Formula & Symmetry & System & Method & Calculated VBM–CBM gap [eV] \\
\hline
Sb4S3SeTe2 & R3m & +3.6% shear strain between [11-20] and [1-100] & r2SCAN+D3(BJ) & 0.18 \\